Y3Te2Se (I4/mmm), (110) surface, 5.9 Å film
functional: HSE
density of states within about 0.2 eV of the Fermi level: 0.330 states/eV per atom

YTi2Al4 (#139), (1 0 0) facet, 3.4 Å thick layer
functional: GGA-PBEsol
surface energy: 1.89 J/m²

PtPdTe3Se (P3m1)
functional: r2SCAN+D3(BJ)
energy of formation: -0.38 eV per atom

L21 Co2FeAl, Pd_Co, 1/16 substitution
functional: GGA-PBEsol
density of states within about 0.4 eV of the Fermi level: 0.548 states/eV per atom
spin polarisation near the Fermi level: -27.26 %
net spin moment of the cell: 40.22 μB
largest spin moment on one atom: 2.782 μB

Sr6Co2C6P5N (#6)
functional: HSE
mean distance from N to its nearest neighbour: 1.205 Å
mean distance from P to its nearest neighbour: 1.676 Å

A-type Y2O3, N_O (6-fold site), 1/18 substitution
functional: GGA-PBEsol
remark: doubtful: differences from other cells or methods may come from unequal k-meshes, smearings or other settings
largest spin moment on one atom: 0.729 μB

Mo5RuAgAl (#25)
functional: r²SCAN
density of states within about 0.4 eV of the Fermi level: 0.587 states/eV per atom

Pb4SSe3 (#2), Sb_S, 1/4 substitution
functional: optB88-vdW
remark: doubtful
substitution energy: 2.26 eV

Ti2Co (Fd-3m), Sc substituting for Ti (6-fold site), 1 in 16
functional: GGA-PBEsol
density of states within about 0.4 eV of the Fermi level: 1.179 states/eV per atom

Ni5Ge (#67)
functional: MACE-MPA-0 (machine-learned potential)
energy of formation: -0.16 eV per atom

IrCu (#129), (1 1 0) facet, 7.7 Å thick layer
functional: HSE
remark: doubtful: it includes the strain energy of another functional's geometry
surface energy: 2.72 J/m²

CrPd4Au4 (#139), neutral Cr_Au, relative to the pure elements, supercell of 27 atoms
functional: r²SCAN
remark: not the ground state; doubtful: it includes the strain energy of another functional's geometry
defect formation energy: 0.01 eV

TiAg5 (P4/mmm)
functional: HSE
volume: 17.5 Å³ per atom

Pd2Ge (P31m), Pb substituting for Ge (site 1 of 2), 1 in 9
functional: r²SCAN
substitution energy: 1.57 eV

Mn6FeCo3Ge6 (#149)
functional: MACE-MPA-0 (machine-learned potential)
energy of formation: -0.16 eV per atom

SnReS4 (#8)
functional: rVV10
mean distance from Re to its 6 nearest neighbours: 2.469 Å